1. β-SnSe (Cmcm): LDA (remark: doubtful: it includes the strain energy of another functional's geometry) formation energy per atom -0.41 eV atom⁻¹; vs experimental value: formation enthalpy -94.5 kJ/mol (β, 298 K)